amorphous oxide of Ga and Zn in the atomic ratio 1:5, Zn atom (neighbours O at 1.83, 1.88 and 1.90 Å; nearest metal Zn at 2.90 Å; 2.32 Å from the defect) at an O vacancy (charge +2; the missing O was bonded to 4 Zn; nearest metals Zn at 1.9 Å, Zn at 2.0 Å, Zn at 2.3 Å, Zn at 2.4 Å and Ga at 2.9 Å) by DFT (r2SCAN) (remark: not checked against measurements; a learned potential made the glass; without the cell's charged background, about 0.2 eV higher per unit of positive charge; with the core hole its sign may differ) => initial-state Zn 1s core-level shift (CLS) from the mean Zn binding energy in the defect-free film 1.12 eV, initial-state zinc 1s core-electron binding energy minus that of the same atom without the defect 1.32 eV